bare (110) face of tungsten, MoCl5 adsorbed on a full inhibitor layer of acetone (bound by acetone → C3H5O* + ½ H2; 4.7 per nm²), surface cell area 1.48 nm²
functional: optB88-vdW//r²SCAN+rVV10
remark: not checked against measurements; the adsorbed precursor is ionized, so this holds only at about one per cell
molecular adsorption energy (negative if bound): -1.77 eV

clean TiN(100), trimethylindium adsorbed on a full inhibitor layer of aniline (bound by aniline → C6H6N* + ½ H2; 4.5 per nm²), less one molecule per cell,, surface cell area 1.78 nm²
functional: r²SCAN+rVV10
remark: not checked against measurements
molecular adsorption energy (negative if bound): -1.02 eV

bare a-HfO2, MoF6 adsorbed, surface cell area 1.19 nm²
functional: rev-vdW-DF2//r²SCAN+rVV10
remark: this method missed its lab check on desorption; a lower, reacted state exists; includes a rearrangement of the surface; one patch of a glass that a learned potential made
molecular adsorption energy (negative if bound): -2.43 eV

bare (100) face of copper, bis(ethylcyclopentadienyl)ruthenium adsorbed on a full inhibitor layer of butanethiol (bound by BuSH → C4H9S* + ½ H2; 5.9 per nm²), surface cell area 1.01 nm²
functional: rev-vdW-DF2//r²SCAN+rVV10
remark: not checked against measurements; crowded by its periodic images
molecular adsorption energy (negative if bound): -0.65 eV